RhSe (R3m) / DFT-r2SCAN (remark: metallic, and in good metals electrons carry most of the heat) / Pugh's ratio B/G: 2.45 / longitudinal wave speed c<sub>L</sub>: 4.84 km s⁻¹ / v<sub>t</sub>: 2.49 km s⁻¹ / Debye velocity: 2.79 km s⁻¹ / T<sub>Debye</sub>: 317 K / minimum lattice thermal conductivity: 0.80 W m⁻¹ K⁻¹
Mg<sub>9</sub>V<sub>10</sub>O<sub>24</sub> (P-1, triclinic) / r2SCAN+U / Pugh's ratio B/G: 2.28 / longitudinal wave speed c<sub>L</sub>: 8.16 km s⁻¹ / v<sub>t</sub>: 4.29 km s⁻¹ / Debye velocity: 4.80 km s⁻¹ / T<sub>Debye</sub>: 651 K / minimum lattice thermal conductivity: 1.9 W m⁻¹ K⁻¹
Bi<sub>2</sub>NiAlO<sub>6</sub> (R3, rhombohedral) / r2SCAN+U / Pugh's ratio B/G: 1.90 / longitudinal wave speed c<sub>L</sub>: 5.13 km s⁻¹ / v<sub>t</sub>: 2.86 km s⁻¹ / Debye velocity: 3.18 km s⁻¹ / T<sub>Debye</sub>: 416 K / minimum lattice thermal conductivity: 1.2 W m⁻¹ K⁻¹
GdMoB4 (Pbam) / DFT-r2SCAN / Pugh's ratio B/G: 1.10 / longitudinal wave speed c<sub>L</sub>: 7.92 km s⁻¹ / v<sub>t</sub>: 5.08 km s⁻¹ / Debye velocity: 5.58 km s⁻¹ / T<sub>Debye</sub>: 753 K / minimum lattice thermal conductivity: 2.1 W m⁻¹ K⁻¹
TiPdPb (F-43m, cubic) / DFT-r2SCAN / Pugh's ratio B/G: 2.91 / longitudinal wave speed c<sub>L</sub>: 4.22 km s⁻¹ / v<sub>t</sub>: 2.05 km s⁻¹ / Debye velocity: 2.30 km s⁻¹ / T<sub>Debye</sub>: 250 K / minimum lattice thermal conductivity: 0.62 W m⁻¹ K⁻¹
ZnSnSbAs (Cc, monoclinic) / r2SCAN+rVV10 / Pugh's ratio B/G: 1.84 / longitudinal wave speed c<sub>L</sub>: 4.16 km s⁻¹ / v<sub>t</sub>: 2.33 km s⁻¹ / Debye velocity: 2.60 km s⁻¹ / T<sub>Debye</sub>: 255 K / minimum lattice thermal conductivity: 0.53 W m⁻¹ K⁻¹
Ni<sub>9</sub>Pt<sub>2</sub>Cu (P4/mmm, tetragonal) / DFT-r2SCAN (remark: metallic, and in good metals electrons carry most of the heat) / Pugh's ratio B/G: 2.27 / longitudinal wave speed c<sub>L</sub>: 5.39 km s⁻¹ / v<sub>t</sub>: 2.84 km s⁻¹ / Debye velocity: 3.17 km s⁻¹ / T<sub>Debye</sub>: 418 K / minimum lattice thermal conductivity: 1.2 W m⁻¹ K⁻¹
NiRu<sub>3</sub>As<sub>6</sub>P<sub>2</sub> (P2/m, monoclinic) / DFT-r2SCAN (remark: metallic, and in good metals electrons carry most of the heat) / Pugh's ratio B/G: 1.50 / longitudinal wave speed c<sub>L</sub>: 6.28 km s⁻¹ / v<sub>t</sub>: 3.73 km s⁻¹ / Debye velocity: 4.13 km s⁻¹ / T<sub>Debye</sub>: 487 K / minimum lattice thermal conductivity: 1.2 W m⁻¹ K⁻¹
MgNbZn6 (P4/mmm) / DFT-r2SCAN (remark: metallic, and in good metals electrons carry most of the heat) / Pugh's ratio B/G: 2.59 / longitudinal wave speed c<sub>L</sub>: 4.58 km s⁻¹ / v<sub>t</sub>: 2.32 km s⁻¹ / Debye velocity: 2.60 km s⁻¹ / T<sub>Debye</sub>: 312 K / minimum lattice thermal conductivity: 0.83 W m⁻¹ K⁻¹
MnSb<sub>3</sub> (Im-3, cubic) / r2SCAN+rVV10 (remark: metallic, and in good metals electrons carry most of the heat) / Pugh's ratio B/G: 1.37 / longitudinal wave speed c<sub>L</sub>: 3.58 km s⁻¹ / v<sub>t</sub>: 2.18 km s⁻¹ / Debye velocity: 2.41 km s⁻¹ / T<sub>Debye</sub>: 238 K / minimum lattice thermal conductivity: 0.49 W m⁻¹ K⁻¹
V<sub>4</sub>GaSnN<sub>2</sub> (P-6m2, hexagonal) / DFT-r2SCAN (remark: metallic, and in good metals electrons carry most of the heat) / Pugh's ratio B/G: 1.78 / longitudinal wave speed c<sub>L</sub>: 5.60 km s⁻¹ / v<sub>t</sub>: 3.17 km s⁻¹ / Debye velocity: 3.53 km s⁻¹ / T<sub>Debye</sub>: 449 K / minimum lattice thermal conductivity: 1.2 W m⁻¹ K⁻¹
Y5MgIn3 (P63/mcm) / DFT-r2SCAN (remark: metallic, and in good metals electrons carry most of the heat) / Pugh's ratio B/G: 1.51 / longitudinal wave speed c<sub>L</sub>: 4.44 km s⁻¹ / v<sub>t</sub>: 2.63 km s⁻¹ / Debye velocity: 2.92 km s⁻¹ / T<sub>Debye</sub>: 288 K / minimum lattice thermal conductivity: 0.59 W m⁻¹ K⁻¹
Ti3TaFe8 (R3m) / DFT-r2SCAN (remark: metallic, and in good metals electrons carry most of the heat) / Pugh's ratio B/G: 1.60 / longitudinal wave speed c<sub>L</sub>: 6.02 km s⁻¹ / v<sub>t</sub>: 3.51 km s⁻¹ / Debye velocity: 3.89 km s⁻¹ / T<sub>Debye</sub>: 490 K / minimum lattice thermal conductivity: 1.3 W m⁻¹ K⁻¹
Na<sub>3</sub>VO<sub>4</sub>·3H<sub>2</sub>O (R3, rhombohedral) / DFT-r2SCAN / Pugh's ratio B/G: 1.79 / longitudinal wave speed c<sub>L</sub>: 5.73 km s⁻¹ / v<sub>t</sub>: 3.24 km s⁻¹ / Debye velocity: 3.60 km s⁻¹ / T<sub>Debye</sub>: 510 K / minimum lattice thermal conductivity: 1.5 W m⁻¹ K⁻¹
Ag3SiP7 (P21/m) / DFT-r2SCAN / Pugh's ratio B/G: 2.00 / longitudinal wave speed c<sub>L</sub>: 5.39 km s⁻¹ / v<sub>t</sub>: 2.95 km s⁻¹ / Debye velocity: 3.29 km s⁻¹ / T<sub>Debye</sub>: 369 K / minimum lattice thermal conductivity: 0.89 W m⁻¹ K⁻¹
Pb<sub>6</sub>B<sub>10</sub>O<sub>21</sub> (P-1, triclinic) / DFT-r2SCAN / Pugh's ratio B/G: 1.59 / longitudinal wave speed c<sub>L</sub>: 3.62 km s⁻¹ / v<sub>t</sub>: 2.12 km s⁻¹ / Debye velocity: 2.35 km s⁻¹ / T<sub>Debye</sub>: 302 K / minimum lattice thermal conductivity: 0.81 W m⁻¹ K⁻¹
Sr<sub>2</sub>Ir<sub>4</sub>ZnSb<sub>3</sub> (P-4m2, tetragonal) / DFT-r2SCAN (remark: metallic, and in good metals electrons carry most of the heat) / Pugh's ratio B/G: 3.35 / longitudinal wave speed c<sub>L</sub>: 4.01 km s⁻¹ / v<sub>t</sub>: 1.85 km s⁻¹ / Debye velocity: 2.09 km s⁻¹ / T<sub>Debye</sub>: 225 K / minimum lattice thermal conductivity: 0.56 W m⁻¹ K⁻¹
Eu<sub>2</sub>SnO<sub>4</sub> (Pbam, orthorhombic) / DFT-r2SCAN / Pugh's ratio B/G: 2.28 / longitudinal wave speed c<sub>L</sub>: 4.93 km s⁻¹ / v<sub>t</sub>: 2.59 km s⁻¹ / Debye velocity: 2.90 km s⁻¹ / T<sub>Debye</sub>: 353 K / minimum lattice thermal conductivity: 0.94 W m⁻¹ K⁻¹
Sr<sub>2</sub>RhPdIn<sub>4</sub> (Amm2, orthorhombic) / DFT-r2SCAN (remark: metallic, and in good metals electrons carry most of the heat) / Pugh's ratio B/G: 1.97 / longitudinal wave speed c<sub>L</sub>: 3.56 km s⁻¹ / v<sub>t</sub>: 1.96 km s⁻¹ / Debye velocity: 2.18 km s⁻¹ / T<sub>Debye</sub>: 224 K / minimum lattice thermal conductivity: 0.49 W m⁻¹ K⁻¹
Zr<sub>6</sub>RuIn<sub>2</sub> (P-62m, hexagonal) / DFT-r2SCAN (remark: metallic, and in good metals electrons carry most of the heat) / Pugh's ratio B/G: 2.35 / longitudinal wave speed c<sub>L</sub>: 4.70 km s⁻¹ / v<sub>t</sub>: 2.45 km s⁻¹ / Debye velocity: 2.74 km s⁻¹ / T<sub>Debye</sub>: 292 K / minimum lattice thermal conductivity: 0.68 W m⁻¹ K⁻¹
FeCo<sub>4</sub>Ni<sub>8</sub> (C2/m, monoclinic) / DFT-r2SCAN (remark: metallic, and in good metals electrons carry most of the heat) / Pugh's ratio B/G: 2.34 / longitudinal wave speed c<sub>L</sub>: 6.08 km s⁻¹ / v<sub>t</sub>: 3.17 km s⁻¹ / Debye velocity: 3.55 km s⁻¹ / T<sub>Debye</sub>: 480 K / minimum lattice thermal conductivity: 1.4 W m⁻¹ K⁻¹
MgZr<sub>6</sub>Al (P4/mmm, tetragonal) / DFT-r2SCAN (remark: metallic, and in good metals electrons carry most of the heat) / Pugh's ratio B/G: 1.79 / longitudinal wave speed c<sub>L</sub>: 5.27 km s⁻¹ / v<sub>t</sub>: 2.99 km s⁻¹ / Debye velocity: 3.32 km s⁻¹ / T<sub>Debye</sub>: 354 K / minimum lattice thermal conductivity: 0.80 W m⁻¹ K⁻¹
Mg<sub>2</sub>Pt<sub>3</sub>Ge (P6<sub>3</sub>/mmc, hexagonal) / DFT-r2SCAN (remark: metallic, and in good metals electrons carry most of the heat) / Pugh's ratio B/G: 2.78 / longitudinal wave speed c<sub>L</sub>: 4.44 km s⁻¹ / v<sub>t</sub>: 2.19 km s⁻¹ / Debye velocity: 2.46 km s⁻¹ / T<sub>Debye</sub>: 288 K / minimum lattice thermal conductivity: 0.76 W m⁻¹ K⁻¹
Ta2Pt3Se8 (Pbam) / DFT-r2SCAN / Pugh's ratio B/G: 1.61 / longitudinal wave speed c<sub>L</sub>: 2.54 km s⁻¹ / v<sub>t</sub>: 1.48 km s⁻¹ / Debye velocity: 1.64 km s⁻¹ / T<sub>Debye</sub>: 171 K / minimum lattice thermal conductivity: 0.37 W m⁻¹ K⁻¹
Zn<sub>3</sub>Al<sub>2</sub>Se<sub>6</sub> (R3, rhombohedral) / DFT-r2SCAN / Pugh's ratio B/G: 1.78 / longitudinal wave speed c<sub>L</sub>: 4.21 km s⁻¹ / v<sub>t</sub>: 2.39 km s⁻¹ / Debye velocity: 2.65 km s⁻¹ / T<sub>Debye</sub>: 274 K / minimum lattice thermal conductivity: 0.60 W m⁻¹ K⁻¹
LaAgGaAl<sub>2</sub> (Imm2, orthorhombic) / DFT-r2SCAN (remark: metallic, and in good metals electrons carry most of the heat) / Pugh's ratio B/G: 1.58 / longitudinal wave speed c<sub>L</sub>: 5.02 km s⁻¹ / v<sub>t</sub>: 2.94 km s⁻¹ / Debye velocity: 3.26 km s⁻¹ / T<sub>Debye</sub>: 353 K / minimum lattice thermal conductivity: 0.80 W m⁻¹ K⁻¹
Co2RhIr2 (P-3m1) / DFT-r2SCAN (remark: metallic, and in good metals electrons carry most of the heat) / Pugh's ratio B/G: 1.79 / longitudinal wave speed c<sub>L</sub>: 5.66 km s⁻¹ / v<sub>t</sub>: 3.20 km s⁻¹ / Debye velocity: 3.56 km s⁻¹ / T<sub>Debye</sub>: 451 K / minimum lattice thermal conductivity: 1.2 W m⁻¹ K⁻¹
chalcopyrite GaAlN<sub>2</sub> / DFT-r2SCAN / Pugh's ratio B/G: 1.67 / longitudinal wave speed c<sub>L</sub>: 8.77 km s⁻¹ / v<sub>t</sub>: 5.06 km s⁻¹ / Debye velocity: 5.62 km s⁻¹ / T<sub>Debye</sub>: 754 K / minimum lattice thermal conductivity: 2.1 W m⁻¹ K⁻¹
NbCoRhZn (F-43m, cubic) / DFT-r2SCAN (remark: metallic, and in good metals electrons carry most of the heat) / Pugh's ratio B/G: 2.78 / longitudinal wave speed c<sub>L</sub>: 5.58 km s⁻¹ / v<sub>t</sub>: 2.75 km s⁻¹ / Debye velocity: 3.09 km s⁻¹ / T<sub>Debye</sub>: 382 K / minimum lattice thermal conductivity: 1.1 W m⁻¹ K⁻¹
K<sub>3</sub>LaSb<sub>2</sub>O<sub>6</sub> (P-3m1, trigonal) / DFT-r2SCAN / Pugh's ratio B/G: 1.84 / longitudinal wave speed c<sub>L</sub>: 4.07 km s⁻¹ / v<sub>t</sub>: 2.28 km s⁻¹ / Debye velocity: 2.54 km s⁻¹ / T<sub>Debye</sub>: 279 K / minimum lattice thermal conductivity: 0.65 W m⁻¹ K⁻¹
Y<sub>2</sub>Ir<sub>2</sub>Al<sub>3</sub> (C2/m, monoclinic) / DFT-r2SCAN (remark: metallic, and in good metals electrons carry most of the heat) / Pugh's ratio B/G: 2.12 / longitudinal wave speed c<sub>L</sub>: 4.89 km s⁻¹ / v<sub>t</sub>: 2.63 km s⁻¹ / Debye velocity: 2.94 km s⁻¹ / T<sub>Debye</sub>: 327 K / minimum lattice thermal conductivity: 0.79 W m⁻¹ K⁻¹
Ta<sub>5</sub>Mo<sub>2</sub> (C2/m, monoclinic) / DFT-r2SCAN (remark: metallic, and in good metals electrons carry most of the heat) / Pugh's ratio B/G: 2.72 / longitudinal wave speed c<sub>L</sub>: 4.67 km s⁻¹ / v<sub>t</sub>: 2.32 km s⁻¹ / Debye velocity: 2.60 km s⁻¹ / T<sub>Debye</sub>: 300 K / minimum lattice thermal conductivity: 0.77 W m⁻¹ K⁻¹